First-principles data

crystal, space group, system, theory, remark, result
ordered WS1.5Te0.5, -, ultrathin sheet, DFT-HSE06, doubtful, electron affinity 4.12 eV
In3GaAl2As6, No. 6, "Zn_{Al} (site 2 of 2), 1 in 4", DFT-r2SCAN, -, substitution energy 1.20 eV
Zr3NbCu2, No. 123, -, DFT-PBEsol, -, density of states within about 0.2 eV of the Fermi level 1.196 states/eV per atom; elastic constant C11 137.2 GPa; elastic constant C12 147.0 GPa; elastic constant C13 106.8 GPa; elastic constant C33 144.9 GPa; elastic constant C44 52.51 GPa
Ca3Al2Si2, No. 71, "(0 1 0) facet, 4.5 Å film", r²SCAN+rVV10, -, work function 2.97 eV
CoPt2, No. 141, "(0 0 1) facet, 17.2 Å film", DFT-HSE06, doubtful: it includes the strain energy of another functional's geometry, surface energy 2.12 J/m²
SrZrN2, Imma, -, DFT-r2SCAN, -, density of states within about 0.4 eV of the Fermi level 0.169 states/eV per atom
Ag3Cu2Al, P3m1, "neutral Al-on-Cu antisite (site 2 of 2), 24-atom cell, from the pure elements", WC, doubtful: it includes the strain energy of another functional's geometry, formation energy -0.94 eV
Hf5Si4, No. 92, -, PET-MAD-S 1.6 (machine-learned potential), -, formation energy -0.85 eV per atom